At the r2SCAN+rVV10 with HSE06 band edges level, R-3m Sb2Te2Se(0001) on P63/mmc WSe2(0001) shows a valence offset (film less substrate) of 0.272 eV and a conduction offset (film less substrate) of -0.937 eV.
According to r2SCAN+rVV10 with HSE06 band edges, indium monoselenide (0001) [R3m] deposited on TiP2S6(110) [Fdd2] has a valence offset (film less substrate) of 1.33 eV and a conduction offset (film less substrate) of 0.130 eV.
According to r2SCAN+rVV10 with HSE06 band edges, cadmium selenide (100) [F-43m] deposited on zinc indium telluride (100) [I-4] has a valence offset (film less substrate) of -0.754 eV and a conduction offset (film less substrate) of -0.810 eV.
At the r2SCAN+rVV10 with HSE06 band edges level, lanthanum oxysulfide (0001) [P-3m1] deposited on barium telluride (100) [Fm-3m], coincidence cell 2 shows a valence offset (film less substrate) of -1.42 eV and a conduction offset (film less substrate) of 0.615 eV.
According to r2SCAN+rVV10 with HSE06 band edges, Fd-3m MgAl2O4(100) on Pm-3m RbMnF3(100) has a valence offset (film less substrate) of -0.561 eV and a conduction offset (film less substrate) of 1.22 eV.
According to r2SCAN+rVV10 with HSE06 band edges, lithium orthotantalate (001) [C2/c] deposited on rubidium azide (001) [I4/mcm] has a valence offset (film less substrate) of -1.05 eV and a conduction offset (film less substrate) of -0.454 eV.
According to r2SCAN+rVV10 with HSE06 band edges, sodium bifluoride (11-20) [R-3m] deposited on aluminum nitride (11-20) [P63mc] has a valence offset (film less substrate) of -4.62 eV and a conduction offset (film less substrate) of -0.855 eV.
According to r2SCAN+rVV10 with HSE06 band edges, lead bromide (001) [Pnma] deposited on gallium arsenide (111)A [F-43m], coincidence cell 2 has a valence offset (film less substrate) of -2.00 eV and a conduction offset (film less substrate) of 0.212 eV.
At the r2SCAN+rVV10 with HSE06 band edges level, cesium chloride (110) [Pm-3m] deposited on titanium trisulfide (001) [P21/m] shows a valence offset (film less substrate) of -0.850 eV and a conduction offset (film less substrate) of 4.65 eV.
According to r2SCAN+rVV10 with HSE06 band edges, SrZn2As2(0001) [P-3m1] deposited on tantalum oxynitride (100) [P21/c] has a valence offset (film less substrate) of 2.85 eV and a conduction offset (film less substrate) of 0.862 eV.
At the r2SCAN+rVV10 with HSE06 band edges level, silicon diselenide (010) [Ibam] deposited on zinc selenide (110) [F-43m] shows a valence offset (film less substrate) of -0.127 eV and a conduction offset (film less substrate) of 0.188 eV.
At the r2SCAN+rVV10 with HSE06 band edges level, lithium orthoniobate (110) [I-43m] deposited on InGaAs2(100) [P-4m2] [zincblende (110)] shows a valence offset (film less substrate) of -3.35 eV and a conduction offset (film less substrate) of 1.57 eV.
At the r2SCAN+rVV10 with HSE06 band edges level, Fm-3m LaN(100) on R-3m CdCN2(01-12) shows a valence offset (film less substrate) of 1.45 eV and a conduction offset (film less substrate) of -1.50 eV.
According to r2SCAN+rVV10 with HSE06 band edges, R-3c NdAlO3(10-11) on R-3c Al2O3(01-12), fit 2 (remark: 4f levels left out) has a valence offset (film less substrate) of -1.11 eV and a conduction offset (film less substrate) of -3.63 eV.
According to r2SCAN+rVV10 with HSE06 band edges, zirconia(110) [Pca21] deposited on praseodymium aluminate (11-20) [R-3c] (remark: 4f levels left out) has a valence offset (film less substrate) of -0.822 eV and a conduction offset (film less substrate) of -0.765 eV.
At the r2SCAN+rVV10 with HSE06 band edges level, scandium(III) telluride (001) [Fddd] deposited on Sr2SnS4(100) [Ama2], coincidence cell 2 shows a valence offset (film less substrate) of 2.00 eV and a conduction offset (film less substrate) of -1.26 eV.
At the r2SCAN+rVV10 with HSE06 band edges level, tin monoxide (001) [P4/nmm] deposited on germanium telluride (100) [Fm-3m] shows a valence offset (film less substrate) of -0.212 eV and a conduction offset (film less substrate) of -0.251 eV.
According to r2SCAN+rVV10 with HSE06 band edges, hafnium disulfide (0001) [P-3m1] deposited on gallium selenide (0001) [P63/mmc] has a valence offset (film less substrate) of -1.51 eV and a conduction offset (film less substrate) of -1.46 eV.
According to r2SCAN+rVV10 with HSE06 band edges, bismuth tantalate (010) [Pnna] deposited on tantalum(V) nitride (001) [Cmcm], coincidence cell 2 has a valence offset (film less substrate) of -1.64 eV and a conduction offset (film less substrate) of 0.338 eV.
According to r2SCAN+rVV10 with HSE06 band edges, P3121 BaZnO2(10-10) on I41/amd HfSiO4(100) has a valence offset (film less substrate) of 1.41 eV and a conduction offset (film less substrate) of -1.89 eV.
According to r2SCAN+rVV10 with HSE06 band edges, Ba2ZnSb2(110) [Ibam] deposited on Ca3BN3(100) [P4/mmm] has a valence offset (film less substrate) of 0.247 eV and a conduction offset (film less substrate) of -0.429 eV.
At the r2SCAN+rVV10 with HSE06 band edges level, R-3m Ba3V2O8(0001) on P-3m1 SrMg2As2(0001) shows a valence offset (film less substrate) of -3.66 eV and a conduction offset (film less substrate) of -0.177 eV.
At the r2SCAN+rVV10 with HSE06 band edges level, P4/ncc Sr3SiO5(101) on Fm-3m LiI(100) shows a valence offset (film less substrate) of -0.00193 eV and a conduction offset (film less substrate) of 0.646 eV.
At the r2SCAN+rVV10 with HSE06 band edges level, Fdd2 Au2O3(100) on P21/c La2SiO5(010) shows a valence offset (film less substrate) of 0.183 eV and a conduction offset (film less substrate) of -3.56 eV.
According to r2SCAN+rVV10 with HSE06 band edges, lead selenide (110) [Fm-3m] deposited on titanium dioxide (101) [I41/amd] has a valence offset (film less substrate) of 3.34 eV and a conduction offset (film less substrate) of 0.0542 eV.
According to r2SCAN+rVV10 with HSE06 band edges, boron arsenide (110) [F-43m] deposited on zinc telluride (110) [F-43m] has a valence offset (film less substrate) of 0.479 eV and a conduction offset (film less substrate) of 0.199 eV.
According to r2SCAN+rVV10 with HSE06 band edges, magnesium phosphide (110) [Ia-3] deposited on magnesium heptaboride (010) [Imma] has a valence offset (film less substrate) of -0.754 eV and a conduction offset (film less substrate) of -0.676 eV.
At the r2SCAN+rVV10 with HSE06 band edges level, Pmn21 Cu2HgSiS4(010) on Fm-3m GeTe(111) shows a valence offset (film less substrate) of -1.29 eV and a conduction offset (film less substrate) of 0.0697 eV.
At the r2SCAN+rVV10 with HSE06 band edges level, neodymium oxide (0001) [P-3m1] deposited on CaZn2P2(0001) [P-3m1] (remark: 4f levels left out) shows a valence offset (film less substrate) of -2.81 eV and a conduction offset (film less substrate) of 0.971 eV.
According to r2SCAN+rVV10 with HSE06 band edges, Pm-3m RbCaF3(100) on P212121 BaGeO3(001) has a valence offset (film less substrate) of -1.86 eV and a conduction offset (film less substrate) of 1.35 eV.
At the r2SCAN+rVV10 with HSE06 band edges level, F-43m InP(100) on P3121 Te(10-10) shows a valence offset (film less substrate) of -1.30 eV and a conduction offset (film less substrate) of -0.325 eV.
According to r2SCAN+rVV10 with HSE06 band edges, GST124(0001) [R-3m] deposited on lanthanum zirconate (110) [Fd-3m] has a valence offset (film less substrate) of 1.95 eV and a conduction offset (film less substrate) of -3.37 eV.